Computed values

amorphous SiO2 with 4.1 OH per nm², band of the bend of OH bonded to Si (mixed with the motion of the slab's own bonds; Si-O stretch of OH bonded to Si; the 2nd highest in wavenumber of 3 such; one mode per cell) at the reacting site before the step O-H* + Si(nPr)(OMe)3 → O-Si(nPr)(OMe)2* + MeOH, 1.5 nm² cell
functional: DFT-PBEsol
remark: not checked against measurements; one small patch, and a learned potential made the glass; less sure, as it couples to atoms that were held; rough, from few k-points
infrared intensity (per cell, summed over both in-plane directions): 200 km/mol

Al1 Pd1 (P2_13, #198), randomly distributed substitutional Pd on Al sites, Al-site fraction 12%, overall site fraction 6.2/100
functional: LDA on PBEsol geometries
density of states at the Fermi level: 0.36 states/(eV atom)

gas-phase DEA reaction e⁻ + AuBr → Au⁻ + Br
functional: CCSD(T)//ωB97X-D3(BJ)
remark: not checked against measurements; includes a large, rough spin-orbit shift
thermochemical threshold energy at 0 K: 0.29 eV

gaseous Ir(MeCp)(C2H4)2, name: bis(ethylene)(methylcyclopentadienyl)iridium
functional: binary-encounter-Bethe (BEB) theory on Hartree-Fock orbitals with an ωB97M-V threshold
remark: not checked against measurements; Hartree-Fock's electronic state may differ from DFT's
total electron-impact ionization cross section at 50 eV: 28.4 Å²
total electron-impact ionization cross section at 70 eV: 30.0 Å²
total electron-impact ionization cross section at 100 eV: 29.1 Å²
total electron-impact ionization cross section at 200 eV: 23.1 Å²
total electron-impact ionization cross section at 500 eV: 13.6 Å²
total electron-impact ionization cross section at 1000 eV: 8.22 Å²

gas-phase ion-pair formation e⁻ + n-C4F9 → C2F5⁻ + C2F4⁺ + e⁻, parent molecule: nonafluorobutyl radical
functional: B2GP-PLYP-D3(BJ)//ωB97X-D3(BJ)
remark: not checked against measurements
thermochemical threshold energy at 0 K: 9.60 eV

uncovered monoclinic ZrO2 (-111), ligand transfer O* + Hacnac → O-H* + acnac* (acnac = 4-iminopent-2-en-2-olate), which hands acnac to a top Zr atom (originally bonded to 6 O), surface unit cell of 1.33 nm²
functional: transition-state theory on rev-vdW-DF2//r2SCAN+rVV10
remark: not checked against measurements; the barrier may be largely the molecule's release from another site
log10 of the rate constant of crossing the barrier in s⁻¹ (from the adsorbed state, 150 °C): 9.1
log10 of the rate constant of crossing the barrier in s⁻¹ (from the adsorbed state, 250 °C): 9.8
log10 of the rate constant of crossing the barrier in s⁻¹ (from the adsorbed state, 350 °C): 10.3

the aqueous oxidation of the Si-Si bond of SiH2(OH)-SiH2OH (a cluster model of silicon) by HO2⁻, 3 further explicit waters, etchant at 1 mol/L, multistep oxidation
functional: ωB97M-V/SMD//B3LYP-D4
remark: this method missed its lab check
Gibbs energy barrier at 25 °C (largest rise from the reactants or any minimum reached first): 32.3 kJ/mol
log10 of the Eyring rate per bond in s⁻¹ (25 °C, 1 mol/L of etchant): 7.1
log10 of the second-order Eyring rate constant per bond in L mol⁻¹ s⁻¹ (25 °C, dilute limit): 9.9

OH-covered wurtzite CoO(0001) (5.7 bridging OH/nm²) as a model for the native oxide on Co, bis(ethylcyclopentadienyl)ruthenium adsorbed on a full inhibitor layer of aniline (bound by aniline + OH* → C6H6N* + H2O; 3.6 per nm²), less one molecule per cell,, 1.40 nm² surface unit cell
functional: transition-state theory on optB88-vdW//r2SCAN+rVV10
remark: not checked against measurements; the reference layer relaxed to a lower form; this method nearly closes the oxide's gap; with estimated vibrations
Arrhenius activation energy of molecular desorption (250 °C): 1.26 eV
log10 of the rate constant of molecular desorption in s⁻¹ (150 °C): 3.2
log10 of the rate constant of molecular desorption in s⁻¹ (250 °C): 6.1
log10 of the rate constant of molecular desorption in s⁻¹ (350 °C): 8.0

a-InGaZnO4 at a low density of 5.24 g/cm³, O atom (bonded to 1 In and 2 Ga; 3.11 Å from the defect) (the lower in coupling of 2 such) at an O vacancy (charge 0; the missing O was bonded to 2 In and 1 Ga; nearest metals In at 2.4 Å, In at 2.5 Å, Ga at 3.1 Å, Ga at 3.4 Å and In at 3.5 Å)
functional: LAK on r2SCAN geometries
remark: such values missed their lab check; a learned potential made the glass
quadrupole coupling C_Q of ¹⁷O: 4.52 MHz

Se-doped wurtzite ZnO (8.33% anion substitution), fully relaxed Zn48O44Se4 supercell
functional: DFT (LDA)
remark: the same calculation in r2SCAN+rVV10 missed its lab check
optical permittivity perpendicular to c: 5.41
optical permittivity along c: 5.65

cleavage of Si3H8* into SiH3SiH2* and SiH3* on MnP-type RhSi(011) terminated by Si (axis convention b < a < c)
functional: harmonic transition-state theory on RPBE//rev-vdW-DF2
remark: an adsorbate has partly split; it probably has a faster way to split; only an estimate, as no saddle converged
log10 of the backward rate constant in s⁻¹ (300 °C, per site at unit coverages): -6.4

gas-phase dissociative ionization e⁻ + Se(OEt) → Se⁺ + OEt + 2 e⁻
functional: B2GP-PLYP-D3(BJ)//ωB97X-D3(BJ)
remark: not checked against measurements; a structure keeps a stray imaginary mode
thermochemical threshold energy at 0 K: 12.01 eV

sinoite (disilicon dinitride oxide), Vac_Si, spin state with total moment 1 μB for defect charge +1 and 0 μB for defect charge 0
functional: hybrid DFT (HSE06)
transition level above valence band (+1/0): 1.23 eV
transition level below conduction band (+1/0): 5.37 eV

wurtzite gallium mononitride, Pt_i, lowest formation energy configuration for each q
functional: DD-r2SCAN
remark: not checked against measurements
lowest principal value of the elastic dipole (positive if it expands the crystal) (charge +1, Fermi level at the valence band top): 24.9 eV
middle principal value of the elastic dipole (positive if it expands the crystal) (charge +1, Fermi level at the valence band top): 29.7 eV
highest principal value of the elastic dipole (positive if it expands the crystal) (charge +1, Fermi level at the valence band top): 32.2 eV

tetragonal (P42/nmc) HfO2 with Er on 18.8% of the cation sites and compensating vacancies on 4.69% of the O sites, stress-free, one quasi-random Hf26Er6O61 cell
functional: DFT-PBEsol
remark: not checked against measurements; the tetragonal cell is distorted, and is tetragonal only on average; nearer to cubic than to tetragonal
shortest edge of the pseudocubic cell: 5.097 Å
middle edge of the pseudocubic cell: 5.108 Å
longest edge of the pseudocubic cell: 5.127 Å

silicon-rich hydrogenated amorphous silicon nitride (SiN:H) with 13% H (modelled as Si52N56H16), reaction Si-Si + H2O → Si-OH + H-Si of one molecule with one Si-Si bond, at one 2.5 Å bond picked as typical, with the attacked Si bonded to 3 N and 1 Si, and the leaving Si to 3 N and 1 Si at angles of 81°, 109° and 133° to the bond
functional: transition-state theory on r2SCAN+rVV10
remark: not checked against measurements; the glass is a bond-switching model; may be several orders of magnitude too high; the attacked bond doesn't fully break; no tunnelling or back reaction
log10 of the rate constant in s⁻¹ (once the molecule is beside the bond, 25 °C): -23.5
log10 of the rate per bond in s⁻¹ (in equilibrium with the gas at 1 bar, 25 °C): -23.5